{"formula": "initially clean Si(100)-p(2×2) (asymmetric dimers) with 6.8 Cl/nm² added", "case": "recoil ejection of SiCl from the surface, SiCl recoiling as a unit along the outward normal, bound to the surface by 3 Si–Si bonds, its Si initially 1.94 Å below the uppermost atom, 1.18 nm² supercell at 0 K", "xc": "r2SCAN", "remark": "Bader's method divides the host's own bonds unreliably", "Bader charge of the kicked Si (before the kick) [e]": 0.68, "mean Bader charge of the Si bonded to it (before the kick) [e]": 0.28}